Computed values

Cu2Al2Te3Se (space group C2)
functional: r2SCAN+rVV10
rms displacement at 298 K (Te, a): 0.100 Å
rms displacement at 298 K (Te, b): 0.099 Å
rms displacement at 298 K (Te, c): 0.098 Å
rms displacement at 298 K (Se, a): 0.095 Å
rms displacement at 298 K (Se, b): 0.098 Å
rms displacement at 298 K (Se, c): 0.100 Å

monoclinic Al2Cu2Se3S (space group No. 5)
functional: GW (G0W0@r2SCAN)
calculated least direct gap: 2.64 eV
calculated band gap with spin-orbit coupling: 2.63 eV
calculated least direct gap with spin-orbit coupling: 2.63 eV

rhombohedral yttrium bismuth oxide YBiO3 (space group No. 161), holes
functional: HSE06 with spin–orbit coupling
Seebeck coefficient at 600 K (doping 1e+18 per cm³): 798 μV/K
Seebeck coefficient at 600 K (doping 1e+19 per cm³): 600 μV/K
Seebeck coefficient at 600 K (doping 1e+20 per cm³): 401 μV/K
Seebeck coefficient at 600 K (doping 1e+21 per cm³): 206 μV/K

apatite-type V3Sr5O12Br, for T = 300 K
functional: r2SCAN
four phonon percent of heat carrying phonons scattering: 14
tunnelling percent of conductivity: 47